Task: estimate the r2SCAN+rVV10 result for a shorted capacitor of polar (Pca21) Hf0.5Zr0.5O2 (001) between V(110) electrodes (8 cation planes thick, ordered alloy, bcc V strained to fit the film, abrupt single-domain model, polarization counted from cubic fluorite, polarized from bottom to top, with one O moved from the film's outermost layer into the electrode at the top interface, one per 79 Å², neutral cell, planes counted from the interface that the polarization points away from) (remark: not checked against measurements).
Answer: band shift ΔE in cation layer 1 (defective minus pristine, Fermi levels aligned) 0.00 eV, band shift ΔE in cation layer 2 (defective minus pristine, Fermi levels aligned) -0.01 eV, band shift ΔE in cation layer 3 (defective minus pristine, Fermi levels aligned) -0.02 eV, band shift ΔE in cation layer 4 (defective minus pristine, Fermi levels aligned) -0.02 eV, band shift ΔE in cation layer 5 (defective minus pristine, Fermi levels aligned) -0.02 eV and band shift ΔE in cation layer 6 (defective minus pristine, Fermi levels aligned) -0.01 eV

Q: What does r2SCAN+rVV10 give for a wurtzite-phase Al₀.₆₇Sc₀.₃₃N(0001) layer between two molybdenum (110) contacts held at the same potential (8 cation planes thick, ordered alloy with zigzag chains of the rarer cation, bcc Mo strained to fit the film, abrupt single-domain model, polarized from bottom to top, with one N vacancy in the layer of cation plane 7 from the bottom, one per 83 Å², neutral cell, planes counted from the interface that the polarization points away from) (remark: not checked against measurements)?
A: The band shift ΔE in cation layer 1 (defective minus pristine, Fermi levels aligned) is -0.02 eV, the band shift ΔE in cation layer 2 (defective minus pristine, Fermi levels aligned) is -0.07 eV, the band shift ΔE in cation layer 3 (defective minus pristine, Fermi levels aligned) is -0.14 eV, the band shift ΔE in cation layer 4 (defective minus pristine, Fermi levels aligned) is -0.23 eV, the band shift ΔE in cation layer 5 (defective minus pristine, Fermi levels aligned) is -0.30 eV and the band shift ΔE in cation layer 6 (defective minus pristine, Fermi levels aligned) is -0.32 eV.